DFT results

According to WC, intermetallic NiAl₃ (I4/mmm) has an average DOS within approximately ±0.2 eV of the Fermi level of 0.503 states/eV per atom and an avg. Fermi velocity vF of 6.825 10⁵ m/s.

According to HSE06@PBE, MgZnO₂ (magnesium zinc oxide) (R3̄m) (uniaxial strain ∥ [0001]: -2.25%, transverse dimensions constant) has a theoretical VBM–CBM gap of 4.68 eV. When Mg0.5Zn0.5O (alloy) is measured, the band gap is 4.5 eV (film).

According to PET-OMAD-S+D3(BJ) (machine-learned potential), WMoSe4 (P-3m1) (+3% biaxial strain in the (0001) plane) has an E(ε) − E(0) of 24.59 meV atom⁻¹ and an average in-plane normal stress (+ tensile, − compressive) of 6.679 GPa.

According to DFT-PBE, theta-TaN (P-6m2) (-2.4% biaxial strain in the (0001) plane) (remark: without LO-TO splitting) has a highest Γ-point phonon frequency of 552 cm-1.